DFT results

* Mn₂Co₄GaGe (R-3m, #166): DFT (r2SCAN) net moment 1.16 μB per atom